Simulation summary

V2TiMoS8 [Pmm2], point defect P_S (next to 2 Mo and 1 V), 6.25% P doping by r²SCAN+D3(BJ) => electronic DOS in a window of about ±0.4 eV centered on the Fermi energy 0.397 states/eV per atom, near-EF spin polarization 17.63 %, M_tot per cell 4.033 μB, largest local magnetic moment (spin contribution) 0.945 μB
Zr6AuBi2 [P31m], point defect Hf_Zr (11-fold site), 1 out of 18 by WC => electronic DOS in a window of about ±0.4 eV centered on the Fermi energy 0.768 states/eV per atom